| Compound | Symmetry | System | Functional | Remark | Result |
|---|---|---|---|---|---|
| non-crystalline In-Ga oxide of metal composition In:Ga = 1:5 | - | O atom (bonded to 1 In and 2 Ga; 2.72 Å from the defect) at interstitial H (charge -1; as H on metal; nearest metals Ga at 1.5 Å, Ga at 2.2 Å, Ga at 2.6 Å, Ga at 3.2 Å and Ga at 3.3 Å) | HSE06 on r2SCAN geometries | such values missed their lab check; a learned potential made the glass; usually not the lowest form at this charge | ¹⁷O quadrupole coupling constant (C_Q) 6.43 MHz |
| α-quartz SiO2 | P3221 | C on Si's site next to S on O's site, charge +1, spin 1/2, about C1 symmetry, nucleus: S with 1 Si at 2.09 Å, part of the defect and with the most spin | HSE06 | - | quadrupole coupling constant (QCC) eQV_zz/h for sulfur-33 -43.5 MHz; quadrupolar asymmetry parameter ηQ 0.75; net unpaired spin inside the atomic Voronoi polyhedron 0.880 electrons; l = 0 projected spin population in the atom's PAW sphere 0.014 electrons; Np↑ − Np↓ in the atom's PAW sphere 0.518 electrons; d-projected spin magnetization within the atom's PAW sphere 0.002 electrons |